DFT results

Formula & Space group & System & Theory & Result \\
\hline
alpha-quartz GeO2 & P3121 & Li on Ge's site & r²SCAN & Bader charge on Li for defect charge state q = +3 0.91 e; Bader charge on Li for defect charge state q = +2 0.91 e; Bader charge on Li for defect charge state q = +1 0.93 e; Bader charge on Li for defect charge state q = 0 0.91 e; Bader charge on Li for defect charge state q = -1 0.91 e; Bader charge on Li for defect charge state q = -2 0.89 e \\
Ga7AlAs8 & F-43m & Li on Ga's site, an ordered alloy, on the 24g site with 4 As neighbours at a mean 2.46 Å & r²SCAN & Bader charge on Li for defect charge state q = -2 0.84 e \\